Computed values

wurtzite GaN [P6$_{3}$mc], native N interstitial next to a Sn-on-Ga substitution, minimum-energy configuration at every charge state by DFT-HSE06 (remark: the pair may not be bound; not checked against measurements) -> (+1/0) donor level above the valence band 1.84 eV, pressure coefficient of the (+1/0) transition level relative to the valence band maximum -18 meV/GPa, d(E$_{C}$ − E$_{T}$)/dp, +1/0 level 56 meV/GPa
MgZn7Se8 [F-43m], Mo on Zn's site, an ordered alloy, on the 4b site with 4 Se neighbours at a mean 2.47 Å by DD-RSH-CAM -> d$_{min}$(Mo–Se), q = -1 2.62 Å, distance of the Mo atom from the lattice site, charge -1 0.11 Å
the reaction CH2CHCH2* → CH2CCH2* + H* on Pt(111) by harmonic transition-state theory on r2SCAN+rVV10//rev-vdW-DF2 (remark: the same calculation in rev-vdW-DF2 missed its lab check on barriers) -> log10 of the forward rate coefficient in s⁻¹ at 200 °C 7.3, log10 of the forward rate coefficient in s⁻¹ at 300 °C 8.3, log10 of the forward rate coefficient in s⁻¹ at 400 °C 9.1, log10 of the backward rate constant in site⁻¹ s⁻¹ at 300 °C and unit coverages 7.2
Rh(211): BH$_{2}$OC(CH$_{3}$)(CHC(CH$_{3}$)(O))* -> BHOC(CH$_{3}$)(CHC(CH$_{3}$)(O))* + H* by r2SCAN+rVV10//rev-vdW-DF2 (remark: the same calculation in rev-vdW-DF2 missed its lab check; a lower, chelated state may have been missed; the slab's lower magnetic state isn't used) -> energy barrier for the surface reaction from the adsorbed initial state 0.28 eV
MoTe$_{2}$ (2H polytype, P63/mmc) containing 5.4×10²⁰ Ta atoms per cm³ on 4.17% of its Mo lattice sites, bulk layered host at its undoped r2SCAN+rVV10 lattice constants, regularly spaced neutral dopants, without spin-orbit effects by r2SCAN on r2SCAN+rVV10 geometries (remark: not checked against measurements) -> VBM energy of the doped crystal relative to the pristine VBM, after alignment at the host cores 0.042 eV, valence-band-edge spectral weight after doping 96 %, VBM weight on Ta 2.6 %, CBM energy of the doped crystal relative to the pristine CBM, after alignment at the host cores 0.026 eV, spectral weight retained by the conduction band edge 97 %, percentage contribution of tantalum to the conduction band minimum (CBM) 0.7 %
ZB InP, H interstitial next to a vacant P site, charge +1, spin 1/2, about Cs symmetry, nucleus: H with 2 In at 2.03 Å, part of the defect, 3.34 Å from the atom with the most spin by r2SCAN on HSE06 geometries (remark: this charge is never the stable one) -> ¹H isotropic hyperfine coupling constant 57.2 MHz, axial component b of the ¹H hyperfine tensor (with A∥ = a + 2b) 2.43 MHz, ∫(ρ↑ − ρ↓) dV over the atom's Voronoi cell 0.090 electrons
gas-phase conversion of HfI$_{4}$ to Hf(SiCl$_{3}$)I$_{3}$ via silylation by SiHCl$_{3}$ with release of HI by transition-state theory with Eckart tunneling on ωB97M-V//ωB97X-D3(BJ) (remark: not checked against measurements) -> log10 of the high-pressure-limit rate constant (cm³ molecule⁻¹ s⁻¹) at 100 °C -40.4, log10 of the high-pressure-limit rate constant (cm³ molecule⁻¹ s⁻¹) at 200 °C -35.0, log10 of the high-pressure-limit rate constant (cm³ molecule⁻¹ s⁻¹) at 300 °C -31.4, log10 of the high-pressure-limit rate constant (cm³ molecule⁻¹ s⁻¹) at 400 °C -28.8
H transfer from adsorbed CH$_{3}$N(CH$_{3}$)CH$_{2}$C(CH$_{3}$)O to the Ni/Si-terminated NiSi(010) surface (unit cell with b < a < c) to give CH$_{3}$N(CH$_{3}$)CH$_{2}$C(CH$_{2}$)O* and H* by RPBE//rev-vdW-DF2 (remark: not checked against measurements) -> energy change of the surface reaction, each species adsorbed on its own 0.65 eV
Ir(111), with a quarter layer of O in fcc hollows (2×2), Si atom (bonded to O and 3 C) of intact adsorbed SiMe3(OH), coverage 0.98 per nm² by PBEsol ΔSCF on r2SCAN+rVV10 geometries (remark: its lab check passed, but had no case like this) -> E$_{B}$(Si 2p3/2) (E$_{F}$ = 0, calibrated to one experimental line) 100.74 eV
amorphous Ga2O3, Ga atom (bonded to 4 O; 3.58 Å from the defect) at interstitial H (charge +1; as a hydroxyl; nearest metals Ga at 2.4 Å, Ga at 2.5 Å, Ga at 2.7 Å, Ga at 3.0 Å and Ga at 3.5 Å) by DFT-r2SCAN (remark: not checked against measurements; a learned potential made the glass; includes a lasting rearrangement of the glass; without the cell's charged background, about 0.2 eV higher per unit of positive charge; with the core hole its sign may differ) -> initial-state Ga 1s core-level binding energy shift relative to the Ga average in the defect-free film -0.11 eV, change in the atom's initial-state Ga 1s binding energy on introducing the defect 0.00 eV
a Si vacancy near the interface of Si2N2O on Si(001), 0.9 Å into the Si from interface 2, at a site bonded to 1 N + 1 O + 2 Si, Fermi level at the VBM of Si, against Si by HISS (remark: one site in one model; the carrier is trapped on other atoms nearby; not checked against measurements) -> E$_{f}$ (q = -1) 4.05 eV
hexagonal Re(11$\bar{2}$0) surface [P6$_{3}$/mmc], 16.5 Å slab model cut between planes separated by 1.38 Å, atomic positions optimized in a (1×1) cell by DFT-r2SCAN (remark: in r2SCAN the structure is unstable, or nearly so, even before it's strained) -> work function φ 4.53 eV; vs observed: Re (hcp, P63/mmc): work function 5 eV (photoelectric)
B and Gd co-doped wurtzite AlN (8.33% and 8.33% of cation sites, respectively), zero stress, single Al$_{40}$B$_{4}$Gd$_{4}$N$_{48}$ SQS, homogeneous polarization switching via the nonpolar h-BN-like phase by DFT-PBEsol (remark: the same calculation in r2SCAN+rVV10 missed its lab check; real films switch at far lower fields) -> theoretical intrinsic coercivity from the steepest slope of the polarization-reversal path, forward 27.1 MV/cm, intrinsic coercive field from the maximum slope of the switching path, backward 30.3 MV/cm
Pt(111)/wz-Al$_{0.67}$Sc$_{0.33}$N(0001)/Pt(111) heterostructure under short-circuit conditions, 8 cation planes thick, ordered alloy with zigzag chains of the rarer cation, fcc Pt strained to fit the film, single domain, with 1/3 O added for each outermost cation at its top interface, polarized toward the top interface by PBEsol on r2SCAN+rVV10 geometries (remark: not checked against measurements; an interface reacted; includes any change in the interface's reconstruction) -> oxidation energy of the stoichiometric interface (relative to O$_{2}$ at 0 K, uncorrected) -2.94 eV per O added
[V(C$_{6}$H$_{4}$O$_{2}$)(H$_{2}$O)$_{4}$]+ in aqueous media, octahedral, triplet, ligand bound by 2 phenolic O; ligand, in any protonation state: catecholate by B3LYP-D4/C-PCM with no outer waters -> computed V–O(phenol) bond length 1.926 Å, d$_{min}$(V–OH2) 2.078 Å, d$_{max}$(V–OH2) 2.118 Å
atomic H adsorbate on the Si termination of NbSi$_{2}$(10$\bar{1}$2) after preadsorption of O to an areal density of 11.7 atoms/nm², 1.53 nm² surface supercell by r2SCAN+rVV10//rev-vdW-DF2 (remark: the same calculation in rev-vdW-DF2 missed its lab check on clean surfaces; the surface itself rearranges; the layer has a lower arrangement that the search missed; may include a further rebuilding of the surface) -> ΔE$_{f}$ (vs. H$_{2}$(g)) -0.26 eV, weakening of adsorption relative to the clean surface (positive if weaker) 0.28 eV